Simulation summary

When an isolated Au adatom on 2 ML of pseudomorphic Au on Ru(0001) is calculated with transition-state theory on r²SCAN+rVV10 (remark: not checked against measurements; the adatom is metastable, as it's lower once it enters or rearranges the surface; the added element's arrangement is assumed; the prefactor is assumed, and may be tenfold off; only a scale, as the barrier is under 3 kT), the rate constant k_hop(100 °C) per path, easiest direction is 5.4e+11 s⁻¹, the rate constant k_hop(250 °C) per path, easiest direction is 1.6e+12 s⁻¹ and the rate constant k_hop(400 °C) per path, easiest direction is 3.2e+12 s⁻¹.
When a single Mo atom adsorbed on the Cu(110) surface at a biaxial tensile strain of 1.5% is calculated with transition-state theory on r²SCAN+rVV10 (remark: not checked against measurements; the adatom is metastable, as it's lower once it enters or rearranges the surface), the rate constant k_hop(25 °C) per path, easiest direction is 4.4e+09 s⁻¹, the rate constant k_hop(100 °C) per path, easiest direction is 1.4e+10 s⁻¹ and the rate constant k_hop(250 °C) per path, easiest direction is 5.5e+10 s⁻¹.
We ran transition-state theory on r²SCAN+rVV10 on one adsorbed Ru atom on an W(110) substrate (remark: this method missed its lab check on barriers) and found that its rate constant k_hop(25 °C) per path, easiest direction is 0.0028 s⁻¹, its rate constant k_hop(100 °C) per path, easiest direction is 2.6 s⁻¹, its rate constant k_hop(250 °C) per path, easiest direction is 6500 s⁻¹ and its rate constant k_hop(400 °C) per path, easiest direction is 490000 s⁻¹.